First-principles data

formula & space group & system & theory & density of states within about 0.2 eV of the Fermi energy [states/eV per atom] \\
\hline
PtAg & #166 & (0001) surface, 9.4 Å thick film & GGA-PBEsol & 0.827 \\
CaRh2Ge2 & I4/mmm & (100) surface, 4.1 Å film & r2SCAN+rVV10 & 0.634 \\
La6CN2 & #2 & - & r²SCAN & 0.823 \\
Nb5Cu & #123 & (110) surface, 9.3 Å thick film & GAM & 1.131 \\